{"compound": "bare Si(001) slab with the (2×1) reconstruction", "system": "gain peak (mostly the antisymmetric Ge-H stretch of GeH3 bonded to Ge) in the infrared difference spectrum (after less before, reacting groups only, field normal to the surface, 20 cm-1 line width) of the step GeH4(g) → GeH3* + H* (at neighbouring atoms of two dimers in one row (bare Ge and bare Ge)), 2.4 nm² supercell", "method": "r2SCAN+rVV10", "remark": "not checked against measurements; this method's intensities are noisy on Si and Ge, and weak ones by twofold or more; the product may have lower forms", "IR intensity gained per cell (single-line equivalent at equal height) [km/mol]": 9.3}
{"compound": "α-cristobalite SiO2(101) surface with 4.9 single silanol groups per nm²", "system": "gain peak (mostly the O-H stretch of OH bonded to Si) in the infrared difference spectrum (after less before, reacting groups only, field normal to the surface, 20 cm-1 line width) of the step O-H* + SiMe3Cl → O-SiMe2Cl* + CH4, 1.6 nm² supercell", "method": "r2SCAN+rVV10", "remark": "not checked against measurements; the product may have lower forms", "IR intensity gained per cell (single-line equivalent at equal height) [km/mol]": 4.7}